DFT results

Task: estimate the r²SCAN result for Sc2MnRh3 (Cmmm).
Answer: net magnetic moment 0.76 μB/atom